Computed values

| Formula | Symmetry | Functional | Remark | Energy of mixing from NbNiGe and WNiGe in the Pnma structure [meV/atom] |
|---|---|---|---|---|
| NbW3Ni4Ge4 | #6 | r²SCAN-L | doubtful: it includes the strain energy of another functional's geometry | -8.948 |